crystal	case	theory	remark	energy change per molecule on reaction of the gas with the uncoated surface (negative if energy is released) [eV]
(-111) face of bare monoclinic HfO2	ordered monolayer of the thiol C12H26S (R-SH → RS* + H*, R = dodecyl, H* on a surface anion), 4.58 molecules/nm², 2 per cell	r²SCAN+rVV10 on rev-vdW-DF2 geometries	not checked against measurements; protons moved, so the layer isn't quite the equation's product	-2.25